Calculated properties

Crystal	Symmetry	System	Functional	Remark	Result	observed
HfSiO4	I41/amd	-3% uniaxial strain along [110]	HSE06+BSE	-	binding energy of the lowest Q = 0 exciton 0.970 eV; E_X (lowest bright state) 6.662 eV; index of refraction at 589 nm (excitons included) 2.015	-
Ca2LaTaO6	R-3	+1.6% biaxial strain parallel to (0001)	HSE06+BSE	doubtful	binding energy of the lowest Q = 0 exciton 0.699 eV; E_X (lowest bright state) 4.507 eV; index of refraction at 589 nm (excitons included) 2.154	-
CsK2InCl6	R3	biaxially strained by +2% in the (0001) plane, cell otherwise fixed	HSE06+BSE	-	binding energy of the lowest Q = 0 exciton 2.019 eV; E_X (lowest bright state) 3.671 eV; index of refraction at 589 nm (excitons included) 1.722	-
zinc blende BeO	-	-3% biaxial strain parallel to (001)	HSE06+BSE	-	binding energy of the lowest Q = 0 exciton 0.639 eV; E_X (lowest bright state) 9.068 eV; index of refraction at 589 nm (excitons included) 1.820	unstrained BeO (hexagonal, P63mc): refractive index = 1.72 (at 589 nm); unstrained BeO (wurtzite, P63mc): exciton binding energy = 175 meV
H3F2	P1	under an applied pressure of 3 GPa	HSE06+BSE	-	binding energy of the lowest Q = 0 exciton 2.597 eV; E_X (lowest bright state) 8.393 eV; index of refraction at 589 nm (excitons included) 1.400	-
ZnTiTeO6	P312	-	HSE06+BSE	-	binding energy of the lowest Q = 0 exciton 0.531 eV; E_X (lowest bright state) 3.379 eV; index of refraction at 589 nm (excitons included) 2.266	-
La2ScInO6	R-3	-	HSE06+BSE	doubtful	binding energy of the lowest Q = 0 exciton 0.684 eV; E_X (lowest bright state) 5.428 eV; index of refraction at 589 nm (excitons included) 2.105	-
KRb3Pt2H4	P-4m2	-2.4% uniaxial strain along [100]	HSE06+BSE	-	binding energy of the lowest Q = 0 exciton 1.330 eV	-